Formula & Case & Method & Remark & Energy of Ag in the substitutional position above its ground-state configuration there [eV] \\
\hline
Ag diffusion along the coincidence interface of Cu(111) with Al-terminated α-Al2O3(0001) & matched at 13:4 surface cells, rotated by 13.9°, Al2O3 strained by -4.2% and -4.2% & r2SCAN & this method missed its lab check; an idealized interface; the cell's two interfaces act on each other across the thin layer & 0.00 \\